First-principles data

We ran r2SCAN meta-GGA on an O vacancy near the interface of nitrided SiO2 on 4H-SiC(11-20) (0.6 Å into the amorphous SiO2 from interface 1, at a site bonded to 2 Si) (remark: one site in one model; shallow levels aren't counted) and found that its energetically favoured defect charge q throughout the energy gap of 4H-SiC is 0.00 e.